Calculated properties

MEAM (force field) gives the (11-20) surface of AlCo in P-6m2 (6.8 Å film) a surface energy of 1.97 J/m2.

HSE predicts that the (010) ordered Sc$_{0.8}$In$_{0.2}$N surface in Immm (4.5 Å thick layer) has a calculated smallest direct gap of 2.190 eV.

GGA-PBE predicts that a neutral vacancy on the oxygen sublattice in α-cristobalite silicon dioxide in P4$_1$2$_1$2 (supercell size: 24 atoms) has a mean outward shift of the defect site's first shell of neighbours of -0.299 Å.

rSCAN gives a free-standing 2D crystal of ordered Hf$_{0.5}$Zr$_{0.5}$Se$_2$ in P2/c (number of layers: 2) an electron affinity of 5.16 eV.

GGA-PBEsol gives D03 Ta$_3$W a density of states within about 0.4 eV of the Fermi level of 1.040 states/eV per atom.

LDA gives a free-standing 2D crystal of gallium(II) selenide (GaSe) (remark: doubtful: it includes the strain energy of another functional's geometry) an energy of formation of -0.50 eV/atom.

LDA predicts that the (11-20) ordered Hg$_{0.5}$Mg$_{0.5}$Te surface in R3m (6.9 Å thick layer) has an electron affinity of 4.26 eV.

GGA-PBE gives the (001) theta-aluminium oxide surface in C2/m (11.0 Å thick layer) an ionization energy of 6.55 eV.